1. CaMgZnSi₂ [I4̄m2]: RPA@r2SCAN energy of formation -0.3 eV/atom
2. ordered Zr₆Al₀.₅Ga₀.₅O [R3̄], +0.5% (0001) biaxial strain: OFR2 density of states within about 0.4 eV of the Fermi level 0.883 states/eV per atom
3. TiNb₂Si₂C₅ [P3m1], lattice parameters set to ZrNb₂Si₂C₅ values: MS2 density of states within about 0.2 eV of the Fermi level 0.375 states/eV per atom
4. CsHg₂GaTe₄ [I222]: PBEsol+D3(BJ) (remark: doubtful: it relaxed to a cell whose proportions differ from the given one's by over 8%) energy of formation -0.4 eV/atom